DFT results

Y3AsSe3 [Pm-3m]
functional: HSE06
computed bandgap energy: 0.75 eV